First-principles data

formula & symmetry & theory & plasma frequency ω$_{p}$ [eV] & root-mean-square Fermi velocity [×10⁵ m/s] & ρ$_{0}$ × λ [×10⁻¹⁶ Ω m²] & lowest plasma frequency ω$_{p}$ [eV] & maximum plasma energy ħω_p [eV] & product of bulk resistivity and mean free path (ρ$_{0λ}$) along the optimal axis [×10⁻¹⁶ Ω m²] \\
\hline
rhombohedral GaSnO$_{2}$ & R$\bar{3}$m, rhombohedral & r²SCAN & 6.62 & 14.7 & 16.9 & 1.69 & 8.01 & 11.6 \\
orthorhombic La$_{5}$Ag$_{2}$C$_{2}$ & Pbam, orthorhombic & r²SCAN & 1.75 & 2.00 & 36.3 & 1.68 & 1.84 & 33.3 \\